Within r2SCAN meta-GGA, ZrMnIr (Imma) is found to have a formation energy of -0.71 eV per atom.
La3Pd5Si (Imma) was studied in r2SCAN meta-GGA, where its formation energy equals -0.92 eV per atom.
Within r²SCAN+rVV10, Sn₃Zr (Pm3̄m, no. 221) is found to have a formation energy of -0.06 eV per atom.
cubic perovskite O₃PaRb was studied in r2SCAN meta-GGA, where its formation energy equals -3.36 eV per atom.
Zn2Si2As3P (C2) was studied in HSE06+D3, where its formation energy equals -0.27 eV per atom.
Ca₂N₂Pt (Immm, no. 71) was studied in r²SCAN+rVV10, where its formation energy equals -0.76 eV per atom.
GaN₂V₄ (Cmcm, no. 63) was studied in r2SCAN meta-GGA, where its formation energy equals -0.89 eV per atom.
Within HSE06+D3, Be₄CdTe₅ (I4̄m2, no. 119) is found to have a formation energy of -0.42 eV per atom.
CrCuO₆Te (P4₂nm, no. 102) was studied in r²SCAN+U, where its formation energy equals -1.35 eV per atom.
N₄Sr₄Ti (P1̄, no. 2) was studied in r2SCAN meta-GGA, where its formation energy equals -1.15 eV per atom.
Hf₅N₆Ta (C2/m, no. 12) was studied in r2SCAN meta-GGA, where its formation energy equals -1.74 eV per atom.
Within r2SCAN meta-GGA, Al₂Fe₃Si (P3̄m1, no. 164) is found to have a formation energy of -0.20 eV per atom.
Tb2RuGe2 (C2/m) was studied in r2SCAN meta-GGA, where its formation energy equals -0.88 eV per atom.
Within r2SCAN meta-GGA, Ag₂Zr (I4/mmm, no. 139) is found to have a formation energy of -0.04 eV per atom.
Experimentally, Mg2Si (cubic, Fm-3m) has a formation enthalpy of -63.59 kJ/mol, or -0.2197 eV/atom. anticotunnite Mg₂Si was studied in r2SCAN meta-GGA, where its formation energy equals -0.12 eV per atom.
Within r²SCAN+D4, HfNCl (R-3m) is found to have a formation energy of -2.19 eV per atom.